DFT results

formula, space group, case, functional, result
magnesium zinc oxide (MgZnO2), "Pmn2_1, no. 31", "neutral oxygen vacancy defect (VO) (next to 3 Mg and 1 Zn), under +2% of biaxial strain in the (001) plane ({0001} on the underlying hexagonal axes), 32-atom cell, from the pure elements", SevenNet-0 (machine-learned potential), defect formation energy 6.12 eV
SnPtS2Se2, "P2/m, no. 10", "atomically thin sheet, 1 layer", DFT (LDA), hole mass (harmonic mean over directions) 0.480 m_e